- Ag3CrS4 in P-43m: MS2 (remark: doubtful: it includes the strain energy of another functional's geometry) ΔE_f -0.14 eV per atom
- ordered Cd0.5Hg0.5O in I-42d: r2SCAN+rVV10 ΔE_f -0.72 eV per atom
- TaNbMoP3 in R3: hybrid DFT (HSE06) (remark: doubtful: it includes the strain energy of another functional's geometry) ΔE_f -0.99 eV per atom
- GaRh2CaSi in I4mm: OFR2 ΔE_f -0.86 eV per atom
- FeV3Ti2 in R-3m: hybrid DFT (HSE06) ΔE_f 0.03 eV per atom
- HgCdBeSe3 in P3m1: DFT (r2SCAN) ΔE_f -0.54 eV per atom
- LaLuCu2O4 in P-3m1: SevenNet-l3i5+D3(BJ) (machine-learned potential) ΔE_f -2.33 eV per atom
- BiTa2Na3O9 in P-3m1: DFT-PBEsol ΔE_f -2.13 eV per atom
- InPtZr in F-43m: DFT (LDA) ΔE_f -0.76 eV per atom
- BaNi2SbAs in I4mm: PET-OMat-S (machine-learned potential) ΔE_f -0.56 eV per atom
- Ta2NbCN2 in Cm: SevenNet-l3i5 (machine-learned potential) ΔE_f -0.84 eV per atom
- MgSc3Cu2 in P4/mmm: AM05 ΔE_f -0.17 eV per atom
- ZnAgCu2 in Pm: PET-OMAD-S (machine-learned potential) ΔE_f 0.00 eV per atom
- VTiSi2 in Immm: MACE-MPA-0 (machine-learned potential) ΔE_f -0.41 eV per atom
- GaTaO4 in Cmmm: DFT (LDA) ΔE_f -2.76 eV per atom
- GaAuNi2 in P4/mmm: DFT (LDA) ΔE_f -0.27 eV per atom